Computed values

| compound | space group | functional | remark | ΔH_mix relative to In2O3 (R-3c) and Ga2O3 (R-3c) [meV per atom] |
|---|---|---|---|---|
| ordered In0.5Ga1.5O3 | No. 146 | SevenNet-l3i5+D3(BJ) (machine-learned potential) | - | 21.59 |
| In3GaO6 | R3 | GGA-PBE | doubtful: it includes the strain energy of another functional's geometry | 20.08 |
| InGaO3 | R3c | PW91 | doubtful: it includes the strain energy of another functional's geometry | 24.32 |